Calculated properties

At the PET-MAD-S 1.6 (machine-learned potential) level, Nb2Pt (I4/mcm) (at 3 GPa) (remark: without LO-TO splitting) shows a top zone-centre optical mode of 271 cm-1.